Q: What does DFT (r2SCAN) give for ordered Cs3AuI0.5Br1.5 in No. 5 (remark: without LO-TO splitting)?
A: The highest zone-center phonon frequency is 85 cm⁻¹.

Q: What does DFT (r2SCAN) give for Heusler CrFe2Ga in Fm-3m (remark: doubtful; without LO-TO splitting)?
A: The highest zone-center phonon frequency is 273 cm⁻¹.